Computed values

PBEsol predicts that a single Ti adatom on Ag(100) (remark: the same calculation in r2SCAN+rVV10 missed its lab check on barriers) has an adatom migration barrier for hopping in the most favorable direction of 0.690 eV and an exchange-mechanism migration barrier of the adatom at the surface of 0.528 eV.

HSE06 band edges on the r2SCAN+rVV10 line-up predicts that a shorted Hf0.5Zr0.5O2-based FeCAP (Pca21 phase, (111) orientation) with Pt(111) electrodes (6 cation planes thick, ordered alloy, fcc Pt strained to fit the film, abrupt single-domain model, polarization counted from cubic fluorite, with 1 O removed for each outermost cation at its top interface, polarized away from the top interface) (remark: this method missed its lab check) has a Schottky barrier for electrons ΦBn (P away from the contact) of 2.04 eV, an n-type SBH (polarization into the interface) of 2.80 eV, a hole barrier Φh at the interface with negative bound polarization charge of 3.74 eV and a Schottky barrier for holes ΦBp (P toward the contact) of 2.98 eV.

r2SCAN+rVV10 predicts that a freestanding Hf0.5Zr0.5O2 membrane with (011) faces and 8 cation layers, derived from the monoclinic P21/c polymorph (Hf and Zr in alternate planes, with 1 × (3 O replaced by 2 N) on each face per 38 Å² cell) (remark: the same calculation in HSE06 missed its lab check; the k-mesh can miss a band edge) has an ionisation energy from the bulk band edge (face with the higher vacuum level) of 5.35 eV and an IP (bulk VBM, lower-vacuum-level side) of 5.31 eV.

PBEsol gives Zn_2 on θ-TaN(0001) terminated by 1 ML NH at the next N sites (lowest form found, unreacted with the surface) (remark: the same calculation in r2SCAN+rVV10 missed its lab check; an idealized termination) an energy gain per atom on clustering of isolated adatoms (positive if clustering is favourable) of 0.08 eV, an E_(N−1) + E1 − EN (adsorbed clusters and isolated adatom) of 0.16 eV, an excess energy per atom relative to the bulk metal of 1.38 eV and a mean adsorption energy per atom relative to free atoms (positive = exothermic) of 0.21 eV.

r²SCAN predicts that Ta-doped Σ9 (114)[1-10] symmetric tilt grain boundary of fcc Ir (substituting for Ir 1.8 Å from the boundary plane, one solute atom per 1.25 nm²) (remark: this method missed its lab check) has a segregation energy relative to a substitutional site in bulk Ir (negative = favorable segregation) of -0.21 eV.

r²SCAN gives a Ga atom (neighbours O at 1.84, 1.84, 1.88 and 1.90 Å; nearest metal In at 3.08 Å; 6.63 Å from the defect) at an O vacancy holding one H (charge 0; as H on metal; the missing O was bonded to 2 Ga and 1 Zn; nearest metals Ga at 1.5 Å, Zn at 2.0 Å, In at 3.0 Å, Zn at 3.2 Å and Zn at 3.3 Å) in amorphous In-Ga-Zn oxide (In:Ga:Zn = 1:1:2) (remark: a learned potential made the glass; this form is never the stable one in HSE06) a site-projected s spin magnetisation (PAW sphere) of 0.008 electrons, a p-orbital spin population in the atom's PAW sphere of 0.006 electrons and a net spin of d character in the atom's projector augmented-wave sphere of 0.001 electrons.

HSE06-D3(BJ) on r2SCAN+rVV10 geometries predicts that a bilayer of WSSe (Se-W-S from the bottom) on WSSe (S-W-Se from the bottom) midway between AbA BcB and AbA CaC stacking (under a vertical pressure of 2 GPa, sites lettered from the bottom, anions in capitals) (remark: not checked against measurements; sensitive to the layer spacing, which this method didn't relax) has a ΔE (ΔH under pressure) vs. AbA BcB stacking of 38.77 meV per unit cell.

harmonic transition-state theory on optB88-vdW//rev-vdW-DF2 predicts that the reaction Rh(Cp)* + H* → Rh* + CpH* on Rh(100) (remark: the same calculation in rev-vdW-DF2 missed its lab check on barriers; only an estimate, as no saddle converged) has a lg(kf/s⁻¹) at 200 °C, site-normalised, unit coverages of -4.2, a lg(kf/s⁻¹) at 300 °C, site-normalised, unit coverages of -1.3, a lg(kf/s⁻¹) at 400 °C, site-normalised, unit coverages of 0.7 and a log10(k_rev/s⁻¹) at 300 °C, per site at unit coverages of 2.9.

a collision-limit estimate on ωB97M(2)//PBE0-D3(BJ) gives the gas-phase reaction ZrCp(OH)3 → ZrCp(OH)2 + OH (remark: not checked against measurements) an upper-limit estimate of log10(k∞ / s⁻¹) at T = 200 °C of -36.5, an upper-limit estimate of log10(k∞ / s⁻¹) at T = 300 °C of -27.2 and an upper-limit estimate of log10(k∞ / s⁻¹) at T = 400 °C of -20.6.

optB86b-vdW on r2SCAN geometries gives vanadium hopping between interstitial positions in Ti2AlN in P63/mmc a μ(V) at the transition state of 0 μB.

PBEsol ΔSCF on r2SCAN+rVV10 geometries gives an N atom (in C8H19HfN2O2; bonded to 2 C and Hf; one of 2 alike) of the adsorbed product of the step O-Hf(NEtMe)3* + AcOH → O-Hf(NEtMe)2(OAc)* + HNEtMe (earlier: Hf(NEtMe)4 binds at O-H and loses NEtMe as HNEtMe) on (101)-oriented α-cristobalite SiO2 with a single-silanol surface concentration of 4.9 × 10¹⁴ cm⁻² (coverage 0.61 per nm²) (remark: its lab check passed, but had no case like this; the product may have lower forms) a N 1s binding energy (referenced to the vacuum level of the adsorbate-free surface, calibrated to one measured line) of 402.86 eV.

r²SCAN gives an O atom (bonded to 3 In and 1 Zn; 2.14 Å from the defect) at an O vacancy (charge +2; the missing O was bonded to 3 In and 1 Zn; nearest metals In at 2.0 Å, Zn at 2.2 Å, In at 2.4 Å, In at 2.5 Å and In at 3.5 Å) in amorphous In-Zn oxide (In:Zn = 1:1) (remark: such values missed their lab check; a learned potential made the glass) an electric quadrupole coupling constant C_Q of the O-17 nucleus of -3.29 MHz and an EFG asymmetry parameter η of 0.77.

BEEF-vdW + harmonic transition-state theory on rescaled rev-vdW-DF2 geometries and vibrations gives migration of the F atom deeper into NiSi2 at its Si-terminated (111) surface (the most weakly bound atom of an adsorbed layer of 5.9 F atoms/nm² (3 per cell), with the others left on the surface, from its most stable site up to 2.58 Å deep to that 2.58 to 5.16 Å deep) (remark: not checked against measurements; a whole plane shifted sideways, so it may depend on the slab's size) a log10 k (k in s⁻¹) at 200 °C of 2.8, a log10 k (k in s⁻¹) at 300 °C of 4.5 and a log10 k (k in s⁻¹) at 400 °C of 5.7.

HSE06-D3(BJ) on r2SCAN+rVV10 geometries gives a bilayer of GaSe-type In2SSe (S-In-In-Se from the bottom) on InSe midway between AbbA BaaB and AbbA CbbC stacking (sites lettered from the bottom, anions in capitals, strained to a common lattice) (remark: not checked against measurements) an electrostatic potential difference (vacuum above minus vacuum below) of 159.5 mV.

HSEsol gives Al on Ge's site next to interstitial H in alpha-quartz GeO2 in P3121 (in its lowest form at each charge) (remark: the supercell may bias an open shell's anisotropy; not checked against measurements) an algebraically smallest eigenvalue of Pij, the elastic dipole tensor, in the +1 charge state with EF at the valence-band edge (positive if the crystal expands) of -2.3 eV, a middle eigenvalue of the elastic dipole tensor, charge state +1, EF at the valence band maximum (positive for lattice expansion) of 0.3 eV and a maximum eigenvalue of the elastic dipole tensor Pij for q = +1 and EF = E_VBM (positive = expansive) of 3.1 eV.

LAK on r2SCAN geometries gives an O atom (bonded to 1 In and 3 Zn; 2.98 Å from the defect) at two interstitial H from a split H2 (charge 0; as one H on metal and a hydroxyl; the metals nearest to either H are Zn at 1.7 Å, Zn at 1.8 Å, Ga at 2.3 Å, Zn at 2.5 Å and In at 2.7 Å) in amorphous In-Ga-Zn oxide (In:Ga:Zn = 1:3:6) (remark: such values missed their lab check; a learned potential made the glass) an electric quadrupole coupling constant C_Q of the O-17 nucleus of -2.29 MHz.

PBEsol on HSE06 geometries predicts that the (Zn_Ga + W_In) complex in InGaZnO4 in P2/m (Ga and Zn ordered in rows, charge +1, spin 1/2, on the In site with 6 O at a mean 2.19 Å, about C1 symmetry, nucleus: Ga with 5 O at 1.86 to 2.12 Å, 3.64 Å from the atom with the most spin) (remark: the isotropic part lacks core polarization) has a gallium-69 contact hyperfine constant of 29.7 MHz and an anisotropic part (A∥ − a_iso)/2 of the ⁶⁹Ga hyperfine interaction of 1.31 MHz.

BEEF-vdW on rescaled rev-vdW-DF2 geometries predicts that Ni in place of one Ru atom 2.3 Å below the Ru(10-11) surface (remark: the same calculation in rev-vdW-DF2 missed its lab check on pure metals) has a Ni-for-Ru replacement energy (reference states: ferromagnetic solid for Ni, elemental solid for Ru) of 0.53 eV and an energy change on moving the impurity to this site from an equivalent site 4.4 Å below the surface of 0.16 eV.

HSE06 ΔSCF on r2SCAN+rVV10 geometries gives a C atom (in C2H5Zn; bonded to 3 H and C) of reacted ZnEt2 (split into C2H5Zn (on C and Si) and C2H5 (on Si)) on clean hexagonal 4H-SiC(11-20) (coverage 0.93 per nm²) (remark: not checked against measurements; other products may be lower) a ΔEB(C 1s) versus C bonded to 3 H and C in ZnEt2 vapour of -0.13 eV.

r²SCAN gives the S_i defect in Ta2N in P-31m (most stable site, S takes a site of N and pushes that atom out, S next to 6 Ta and 1 N, host N displaced off the lattice sites) a QTAIM atomic charge q(S) of -1.55 e and a QTAIM atomic basin volume of S of 14.8 Å^3.

rev-vdW-DF2 gives Al(N(CH3)2)F2 adsorbed at the Al termination of D0₂₃ ZrAl3(110) a max. Al-F bond length (adsorbate) of 1.86 Å.

PBE0-D3(BJ)//ωB97X-D3(BJ) predicts that the reactant complex of the gas-phase reaction MoH2Cp2 + SiF(OH)(OSiH3)2 → MoH(OSiF(OSiH3)2)Cp2 + H2 (singlet; second reactant: a molecular model of a silanol beside a fluoride; surface modeled: silica) (remark: not checked against measurements) has an enthalpy minus the summed enthalpies of the isolated reactants, all at 298 K of -50.3 kJ mol⁻¹.

rev-vdW-DF2 predicts that the band of the antisymmetric Al-N stretch of NH bonded to three Al (one mode per cell) at the reacting site after the step O-H* + HfCl4 → O-HfCl3* + HCl on AlN(10-10), with one OH on each top Al and one H on each top N (0.9 nm² cell) (remark: not checked against measurements; the product may have lower forms) has an infrared band strength per cell for out-of-plane polarisation of 0.1 km/mol.

transition-state theory on rev-vdW-DF2 predicts that one hydrogen atom adsorbed on a 1T-phase PtSe2 monolayer (remark: the same calculation in r2SCAN+rVV10 missed its lab check on barriers; the prefactor is assumed, and may be tenfold off) has a hop frequency per pathway in the easiest direction at 25 °C of 13000 s⁻¹, a hop frequency per pathway in the easiest direction at 100 °C of 890000 s⁻¹, a hop frequency per pathway in the easiest direction at 250 °C of 1.2e+08 s⁻¹ and a hop frequency per pathway in the easiest direction at 400 °C of 2e+09 s⁻¹.